First-principles data

[DFT (r2SCAN)] 4H-SiC, Ca-for-Si substitution, Wyckoff 2a site, 4-fold coordinated by C, mean neighbour distance 1.88 Å: nearest-neighbour distance dNN of Ca (neighbour: C), charge -2 = 2.23 Å, Ca off-site displacement, q = -2 = 0.08 Å